Relaxed structures from a DFT study of the reaction WF6* + H* → WF5* + HF* on Si-terminated tetragonal WSi2(112) precovered with 7.2 H per nm²

They can include metastable forms and reference structures, such as a clean host or a free molecule. Learned potentials proposed many of the starting structures, and made any amorphous part.

A slab (H9Si60W24), relaxed in rev-vdW-DF2 with the first 48 atoms held:
93
Lattice="12.8777 0 0 -3.2607 9.6582 0 0 0 27.5" pbc="T T F"
Si 3.079 3.092 6
Si 9.518 3.092 6
Si -0.154 6.311 6
Si 6.285 6.311 6
Si 3.051 9.531 6
Si 9.49 9.531 6
Si 5.51 2.3 6.67
Si 11.949 2.3 6.67
Si 2.276 5.519 6.67
Si 8.715 5.519 6.67
Si -0.957 8.739 6.67
Si 5.482 8.739 6.67
W 1.479 1.485 7.322
W 7.918 1.485 7.322
W 4.685 4.705 7.322
W 11.124 4.705 7.322
W 1.451 7.924 7.322
W 7.89 7.924 7.322
Si 3.887 0.671 7.973
Si 10.326 0.671 7.973
Si 0.654 3.89 7.973
Si 7.093 3.89 7.973
Si 3.86 7.109 7.973
Si 10.299 7.109 7.973
Si 3.085 3.098 8.643
Si 9.524 3.098 8.643
Si -0.148 6.317 8.643
Si 6.29 6.317 8.643
Si 3.057 9.537 8.643
Si 9.496 9.537 8.643
W 5.493 2.283 9.294
W 11.932 2.283 9.294
W 2.26 5.503 9.294
W 8.699 5.503 9.294
W -0.973 8.722 9.294
W 5.465 8.722 9.294
Si 1.462 1.468 9.946
Si 7.901 1.468 9.946
Si 4.668 4.688 9.946
Si 11.107 4.688 9.946
Si 1.435 7.907 9.946
Si 7.874 7.907 9.946
Si 3.893 0.676 10.616
Si 10.332 0.676 10.616
Si 0.66 3.896 10.616
Si 7.099 3.896 10.616
Si 3.866 7.115 10.616
Si 10.304 7.115 10.616
W 3.064 3.094 11.274
W 9.506 3.109 11.292
W -0.166 6.299 11.293
W 6.317 6.298 11.324
W 3.044 9.54 11.267
W 9.509 9.523 11.278
Si 5.495 2.293 11.848
Si 11.947 2.296 11.888
Si 2.258 5.513 11.89
Si 8.695 5.519 11.928
Si -0.969 8.733 11.883
Si 5.491 8.716 11.895
Si 7.901 1.448 12.724
Si 4.636 4.664 12.703
Si 7.916 7.938 12.662
Si 1.462 1.44 12.81
Si 11.126 4.677 12.771
Si 1.448 7.895 12.75
W 10.339 0.677 13.127
W 3.889 7.122 13.136
W 3.908 0.684 13.18
W 0.664 3.905 13.249
W 10.332 7.133 13.23
W 7.094 3.901 13.285
Si 9.52 2.972 13.89
Si 3.058 3.085 13.875
Si 6.141 6.218 13.926
Si -0.114 6.28 13.888
Si 3.034 9.45 13.876
Si 9.441 9.46 13.885
Si 5.539 2.212 14.29
Si 12.154 2.115 14.507
Si 9.079 5.265 14.515
Si 2.528 5.455 14.524
Si -0.713 8.608 14.508
Si 5.374 8.972 14.499
H 7.167 7.031 14.736
H 0.476 3.681 14.974
H 7.078 4.003 15.034
H 10.126 6.874 14.952
H 12.051 2.107 16.004
H 8.962 5.281 16.01
H 2.403 5.384 16.025
H -0.823 8.632 16.01
H 5.363 8.841 16.003
